- trigonal Sn4SSe5Te2 (P3m1), +3% isotropic strain within the (0001) plane: PBE+D3 density of states within about 0.4 eV of the Fermi level 0.329 states/eV per atom, mean in-plane stress, positive in tension 1.677 GPa
- orthorhombic AlB2P3 (Cmc2_1), pressure: 16 GPa: r²SCAN density of states within about 0.4 eV of the Fermi level 0.043 states/eV per atom